OH⁻-induced splitting of the Si–N bond of the water-solvated silicon nitride cluster Si(NH2)2F-NHSiH3, 1 further explicit water, etchant at 1 mol/L, associative path by r²SCAN-D4/SMD//B3LYP-D4 (remark: this method missed its lab check; in ωB97M-V/SMD it lies below a neighboring minimum, so is no barrier from that side; with so few waters the separated reactants lie too high, so the etchant seems too reactive) -> ΔG‡(TS2, H transfer) measured from the separated reactants at 25 °C 6.1 kJ mol⁻¹, Gibbs free energy of TS3 (Si-N bond cleavage and H transfer) relative to the separated reactants at 25 °C 10.0 kJ mol⁻¹
the second transition state in the aqueous oxidation of the Ga-N bond of GaCl2(H2O)-NH2 (a cluster model of GaN) by H2O2, 3 further explicit waters, etchant at 1 mol/L, multistep oxidation; at this point: Ga-O forms, N-O forms, Ga-N breaks and O-O breaks by B3LYP-D4/C-PCM -> r(Ga–N_leaving) 3.289 Å, imaginary frequency magnitude 401 1/cm, gallium–oxygen separation along the forming bond 2.020 Å, ∠(forming bond, bond to LG) 92 deg
methylated amorphous SiO2 with 2.8 × 10¹⁴ Si-CH3/cm² and 1.4 × 10¹⁴ OH/cm² (SiOCH model), pyridine adsorbed, cell footprint 1.45 nm² by optB88-vdW//r²SCAN+rVV10 (remark: not checked against measurements; one patch of a glass that a learned potential made; the slab may have a lower form) -> adsorption energy for molecular (undissociated) adsorption, negative if favorable -0.98 eV
glassy Ga2O3, O atom (bonded to 3 Ga at 1.86 to 1.91 Å) (the higher in coupling of 2 such), quenched sample no. 2, free of defects by r²SCAN with semicore states (remark: such values missed their lab check; a learned potential made the glass) -> ¹⁷O quadrupolar coupling constant C_Q 6.03 MHz
H atom adsorbed on Rh(111) at a H precoverage of 12.7 nm⁻², 1.57 nm² of surface per periodic cell by r²SCAN+rVV10//rev-vdW-DF2 (remark: the same calculation in rev-vdW-DF2 missed its lab check on clean surfaces; the slab's lower magnetic state isn't used; the clean surface's cell may differ in width) -> change in E_ads with respect to the pristine surface (positive = less strongly bound) 0.05 eV
aluminum nitride, substitutional tantalum on the aluminum site, most favourable atomic arrangement for each defect charge by HSE06 (remark: not checked against measurements) -> Ω_rel at q = 0 7.0 Å³, dE_f/dε for biaxial strain in the (001) plane, tension positive, q = 0 -231 meV/%, slope of defect formation energy vs. axial tensile strain, uniaxial stress in the [100] direction, q = 0 -82 meV/%
gaseous WF5(SH), name: pentafluoro(sulfanyl)tungsten by ωB97X-D3(BJ) -> W partial atomic charge (Hirshfeld) 0.88 e, lowest net atomic charge on F from Hirshfeld population analysis -0.19 e, maximum Hirshfeld partial charge among the F atoms -0.15 e, Hirshfeld charge of the sulfanyl group -0.02 e
one Cu ad-atom on Cu(111), θ_Cl = 1/4 by transition-state theory on RPBE with r²SCAN+rVV10's prefactor (remark: not checked against measurements; the added element's arrangement is assumed) -> per-path rate constant for hopping in the lowest-barrier direction at 25 °C 1.7e+06 s⁻¹, per-path rate constant for hopping in the lowest-barrier direction at 100 °C 3.2e+07 s⁻¹, per-path rate constant for hopping in the lowest-barrier direction at 250 °C 9.3e+08 s⁻¹, per-path rate constant for hopping in the lowest-barrier direction at 400 °C 6.1e+09 s⁻¹
glassy InGaZnO4, O atom (bonded to 3 In and 1 Zn; 2.65 Å from the defect) at an O vacancy holding one H (charge +1; as H on metal; the missing O was bonded to 3 In and 1 Ga; nearest metals In at 2.1 Å, In at 2.2 Å, Ga at 2.3 Å, In at 2.3 Å and Ga at 3.3 Å) by HSE06 on r²SCAN geometries (remark: such values missed their lab check; a learned potential made the glass) -> ¹⁷O quadrupolar coupling constant C_Q 4.50 MHz
clean (-111) face of HfO2 in the monoclinic phase, surface Hf atom (bonded to 6 O, and to Si of the adsorbate; 1.3 Å below the adsorbate-free surface's top heavy atom) beside reacted Si2H6 (split into SiH3 (on O) and SiH3 (on Hf)), 0.76 nm⁻² coverage by r²SCAN+rVV10 (remark: other products may be lower) -> d_min(Hf–O) 2.05 Å, max. Hf-O bond distance 2.25 Å, Hf(surface)-Si(adsorbate) bond distance 2.86 Å
the reaction Nb(CH3)* + H* → Nb* + CH4* on Si-terminated NbSi2(10-12) by harmonic transition-state theory on RPBE//rev-vdW-DF2 (remark: the surface itself rearranges; the saddle is only one stage's, and another may be higher; DFT didn't follow the whole path) -> log10 of the forward rate coefficient in s⁻¹ per surface site at 200 °C, for unit coverages of the reactants 1.2, log10 of the forward rate coefficient in s⁻¹ per surface site at 300 °C, for unit coverages of the reactants 3.1, log10 of the forward rate coefficient in s⁻¹ per surface site at 400 °C, for unit coverages of the reactants 4.5, log10 of the reverse reaction rate per site in s⁻¹ at unit coverages and 300 °C 4.3
amorphous Al2O3 with 7.2 OH per nm², reaction O-[C3H9Si]* + HfCl4 → O-HfCl3* + [C3H9Si]Cl at a full inhibitor layer of (dimethylamino)trimethylsilane (bound by SiMe3(NMe2) + H* → SiC3H9* + C2H7N; 2.7 per nm²), 1.11 nm² cell, gas at 10 Pa by transition-state theory on r²SCAN+rVV10 (remark: not checked against measurements; one patch of a glass that a learned potential made; the slab has a lower form; with estimated vibrations) -> base-10 logarithm of the per-site net rate in s⁻¹ at 150 °C, assuming no competing reactions -7.3, base-10 logarithm of the per-site net rate in s⁻¹ at 250 °C, assuming no competing reactions -6.2, base-10 logarithm of the per-site net rate in s⁻¹ at 350 °C, assuming no competing reactions -5.5
bare Ru(0001), reaction EtI → I* + C2H5* (EtI = iodoethane), 1.01 nm² cell, gas at 10 Pa by transition-state theory on rev-vdW-DF2//r²SCAN+rVV10 (remark: this method missed its lab check on sticking probabilities; its electronic state is in doubt; with estimated vibrations) -> base-10 logarithm of the per-site net rate in s⁻¹ at 150 °C, assuming no competing reactions 4.3, base-10 logarithm of the per-site net rate in s⁻¹ at 250 °C, assuming no competing reactions 4.3, base-10 logarithm of the per-site net rate in s⁻¹ at 350 °C, assuming no competing reactions 4.2, base-10 logarithm of the per-site net rate in s⁻¹ at 450 °C, assuming no competing reactions 4.2
amorphous SiBCN with 8 at.% H (Si28B24N54C8H10 model), reaction Si-C + HBr → Si-Br + H-C of one molecule with one Si-C bond, min. found across such bonds by r²SCAN on r²SCAN+rVV10 geometries (remark: barely checked against measurements; the glass is a bond-switching model; this glass's gap and easiest reactions may be those of defects; probably about 0.2 eV too low, to judge by coupled cluster on molecules; the molecule may have easier ways to react) -> ETS (vs. free gas + empty glass) 1.40 eV
aqueous cleavage of the Si-Si bond of Si(SiH3)(CH3)(OH)-SiH3 (a cluster model of silicon with carbon) by OH⁻, plus 3 explicit H2O, etchant conc. 1 M, proceeding associatively by PBE0-D3(BJ)/SMD//B3LYP-D4 (remark: this method missed its lab check; the change with temperature is unreliable; B3LYP-D4 and ωB97M-V disagree, so the saddle may be misplaced) -> log10 of the reaction rate per bond in 1/s from the Eyring equation at 80 °C with 1 M etchant 3.2
magnesium oxide, substitutional hafnium on the magnesium site, charge +2, atom: Mg with 6 O at 2.04 to 2.17 Å, 3.1 Å from the defect by PBEsol ΔSCF on r²SCAN geometries (remark: such values missed their lab check, which had only other elements; the frozen core may make Mg's shifts 10 to 20% too large) -> change in magnesium 2p binding energy from its perfect-crystal value 0.88 eV